Computed values

NaLi₂Bi₃S₆ (C2/m) / PBEsol (remark: doubtful: it includes the strain energy of another functional's geometry) / E_mix (ref. NaBiS₂ and LiBiS₂, both R3̄m) 7.637 meV atom⁻¹